Calculated properties

compound  system  theory  remark  result
OH-terminated α-cristobalite SiO₂(101) with 4.9 OH nm⁻² as single silanols  reaction Ta-O-H* + LaCp3 → Ta-O-La(C5H5)2* + CpH (next cycle's ligand exchange; following O-H* + TaCl5 → O-TaCl4* + HCl and then O-TaCl4* + H2O → O-TaCl3(OH)* + HCl and then O-TaCl3(OH)* + H2O → O-TaCl2(OH)2* + HCl and then O-TaCl2(OH)2* + H2O → O-TaCl(OH)3* + HCl and then O-TaCl(OH)3* + H2O → O-Ta(OH)4* + HCl; the grafted Ta is bonded to one O and one OH of the surface), 1.63 nm² cell  HSE06-D3(BJ)//r2SCAN+rVV10  not checked against measurements  adsorption energy prior to reaction (negative values indicate binding) -1.62 eV; final-state energy with the by-product desorbed, referenced to the isolated reactants -0.93 eV; energy of reaction ΔEr at the most favourable site studied (reactants and products both separated) -1.37 eV; reaction energy ΔE from non-interacting reactants to adsorbed products, desorption not included -1.70 eV; energy change on desorption of the product molecule (adsorbed → gas) 0.76 eV
Ge(001)-(2×1) with all other surface sites capped by Cl  reaction SnCl4(g) → SnCl3* + Cl* (dissociative adsorption) at the two atoms of one dimer (bare Ge and bare Ge), 2.56 nm² cell  rev-vdW-DF2//r2SCAN+rVV10  not checked against measurements  adsorption energy prior to reaction, negative for binding -0.65 eV; ΔE_rxn from the separated reactants to the product -1.48 eV